Task: estimate the optB88-vdW//rev-vdW-DF2 result for CHNH(a) → CNH(a) + H(a) on Ti5Si3(0001)-Si/Ti (remark: not checked against measurements; the program warned about an electronic state).
Answer: reaction energy with each species adsorbed separately -0.59 eV

Q: What does r2SCAN ΔSCF give for nitrogen on the oxygen site next to nitrogen on the oxygen site in anatase (TiO2) (charge +2, atom: N with 1 N at 1.24 Å and 3 Ti at 1.99 to 2.73 Å, part of the defect) (remark: such values missed their lab check)?
A: The N 1s BE shift referenced to the nitrogen-on-oxygen defect with charge -1 is 4.28 eV, the N 1s BE shift due to initial-state effects, relative to the N-on-O defect at q = -1 is 3.68 eV and the final-state screening term in ΔEB(N 1s) relative to N_O(q = -1) is 0.60 eV.

Task: estimate the r2SCAN+rVV10 result for the etch step HBr(g) → Br (on 2 Zn) + H (on 1 O) (HBr splitting its H-Br bond, starting over In and O) on bare amorphous InGaZnO4 (1.16 nm² cell) (remark: one patch of a glass that a learned potential made).
Answer: zero-point correction to ΔEr, infinitely separated reactants to product 0.18 eV

Q: What does r2SCAN+rVV10 give for a free-standing (110) slab of cubic (Fm-3m) HfO2 with 3 cation layers (bare, held to its symmetry) (remark: not checked against measurements; keeps its phase only while its symmetry is held)?
A: The d_1,2 (cation layers numbered from the surface, mean of both surfaces) is 1.618 Å.

Q: What does optB88-vdW//rev-vdW-DF2 give for an adlayer of CH3C on Ir(211) (1.09 nm² cell)?
A: The adsorbate formation energy averaged over the layer, 0.9 nm⁻², with chemical potentials set by CH4(g) and H2(g) is 0.78 eV, the adsorbate formation energy averaged over the layer, 2.7 nm⁻², with chemical potentials set by CH4(g) and H2(g) is 0.81 eV, the adsorbate formation energy averaged over the layer, 3.7 nm⁻², with chemical potentials set by CH4(g) and H2(g) is 0.84 eV, the adsorbate formation energy averaged over the layer, 4.6 nm⁻², with chemical potentials set by CH4(g) and H2(g) is 0.86 eV, the adsorbate formation energy averaged over the layer, 5.5 nm⁻², with chemical potentials set by CH4(g) and H2(g) is 0.88 eV and the adsorbate formation energy averaged over the layer, 7.3 nm⁻², with chemical potentials set by CH4(g) and H2(g) is 1.00 eV.

Task: estimate the r2SCAN+rVV10//rev-vdW-DF2 result for Mo(PF3)6 adsorbed on Si-terminated Mo3Si(110) (remark: the same calculation in rev-vdW-DF2 missed its lab check on binding energies).
Answer: harmonic Gibbs free energy of adsorption at 10 Pa and 200 °C 0.81 eV, harmonic Gibbs free energy of adsorption at 10 Pa and 300 °C 1.10 eV and harmonic Gibbs free energy of adsorption at 10 Pa and 400 °C 1.38 eV

Q: What does HSE06-D3(BJ)//r2SCAN+rVV10 with a CCSD(T) cluster correction give for the reaction H(g) + SiH3* → SiH2* + H2(g) (abstraction by a radical) at a surface C atom on otherwise hydrogen-terminated 4H-SiC(000-1) surface (a neighbouring C bears H, 0.98 nm² cell) (remark: r2SCAN+rVV10 missed its lab check on barriers; the saddle may be that of another motion)?
A: The forward barrier from the adsorbed state is 0.03 eV, the barrier height measured from the separated reactants is -0.01 eV, the back-reaction barrier from the surface-bound products is 0.66 eV and the overall barrier height including desorption, max(Ej − Ei) over all states i and later states j is 0.06 eV.

Q: What does B2GP-PLYP-D3(BJ)//ωB97X-D3(BJ) give for gaseous ZnI (name: zinc monoiodide) (remark: not checked against measurements)?
A: The vertical IE is 8.31 eV, the adiabatic ionization potential is 8.28 eV and the adiabatic electron affinity is 2.27 eV.

Q: What does HSE06 + one-dimensional multiphonon theory give for an oxygen self-interstitial in cubic In2O3 (net spin 1 μB at charge -1 and 0 μB at charge -2) (remark: one charge is never the lowest (negative U); the host also self-traps holes; from an extrapolated curve; other routes probably dominate; such values missed their lab check badly, and real capture can be far faster)?
A: The direct nonradiative multiphonon hole capture cross section at room temperature, initial charge state -2 is 1.1e-16 cm², the direct nonradiative multiphonon hole capture cross section at T = 150 K, initial charge state -2 is 4.3e-17 cm², the direct nonradiative multiphonon hole capture cross section at T = 450 K, initial charge state -2 is 3.6e-16 cm², the hole trapping coefficient at room temperature via direct multiphonon emission, trap charge state -2 prior to capture is 6e-10 cm³/s and the Ea of the hole-capture cross-section σp(T) around 300 K (initial charge state q = -2) is 0.06 eV.

Q: What does r2SCAN-D4//ωB97X-D3(BJ) give for the ionizing collision of an electron with a free MoO(OH) molecule producing Mo(OH) + O⁺ + 2e (remark: not checked against measurements)?
A: The thermochemical reaction threshold ΔE(0 K) is 20.37 eV.

Q: What does PBEsol give for a single adsorbed ruthenium atom on (0001)-oriented titanium strained 1.5% in biaxial tension (remark: the same calculation in r2SCAN+rVV10 missed its lab check on metal adatoms)?
A: The energy of adsorption from the free atom (negative for stable adsorption) is -7.955 eV.

Q: What does r2SCAN+rVV10 give for the reaction SiH2* → SiH* + H* (decomposition of an adsorbed fragment; the group's H moves to a surface Si atom that is two bonds from its site) bridging the two atoms of one dimer (Si and Si) on otherwise clean Si(001)-2×1 with in-plane strain ε∥ = −1.5% (2.29 nm² cell)?
A: The change in activation barrier due to zero-point energy is -0.10 eV.